Computed values

Q: What does PBEsol ΔSCF on r²SCAN+rVV10 geometries give for an Al atom (in C2H6Al; bonded to 2 C, and to 3 Rh of the surface) of the adsorbed product of the step AlMe3 → AlMe2* + Me* on bare (111)-oriented rhodium surface (adsorption density 1.01 nm⁻²) (remark: not checked against measurements; the product may have lower forms)?
A: The core-level Al 2p3/2 binding-energy shift (relative to Al bonded to 3 C in gaseous AlMe3, after adding the adsorbate-free surface's work function) is -1.49 eV.

Task: estimate the PBEsol ΔSCF on r²SCAN+rVV10 geometries result for an Al atom (bonded to 3 C, and to O of the surface) of intact adsorbed AlEt3 on hydroxylated m-ZrO2(-111) slab with 4.5 bridge-bonded OH per nm² of surface (adsorption density 0.75 nm⁻²) (remark: not checked against measurements; a bond of the surface opens).
Answer: ΔBE(Al 2p3/2) relative to Al bound to 3 C in TEAl vapor -2.29 eV

Q: What does HSE06 ΔSCF on r²SCAN+rVV10 geometries give for an Al atom (in C4H13AlNO; bonded to H, O and N, and to 3 O of the surface) of the adsorbed product of the step O-AlH2(NEtMe2)* + H2O → O-AlH(OH)(NEtMe2)* + H2 (earlier: AlH3(NEtMe2) binds at O-H and loses H as H2) on hydroxylated α-Al2O3(0001) surface with 15.3 bridging OH groups per nm² (adsorption density 0.73 nm⁻²) (remark: not checked against measurements; the product may have lower forms)?
A: The core-level Al 2p3/2 binding-energy shift (relative to Al bonded to 3 H and N in gaseous AlH3(NEtMe2)) is -1.05 eV.

Q: What does PBEsol ΔSCF on r²SCAN+rVV10 geometries give for a surface Al atom (bonded to 3 N, and to Cl of the adsorbate; level with the adsorbate-free surface's top heavy atom; one of 2 alike) beside the adsorbed product of the step Si2Cl6 → SiCl3* + SiCl3* (SiCl3 = trichlorosilyl) on pristine AlN (10-10) facet (adsorption density 1.08 nm⁻²) (remark: its lab check passed, but had no case like this; the product may have lower forms)?
A: The Al 2p3/2 binding energy shift relative to the substrate peak is 0.43 eV.